Computed values

Formula	Symmetry	System	Method	Result
marcasite FeS2	#58	at 15 GPa	DFT (LDA)	hole mass (harmonic mean over directions) 0.596 m_e
half-Heusler LiCdAs	-	-	PBEsol+D3	volume 19.8 Å³/atom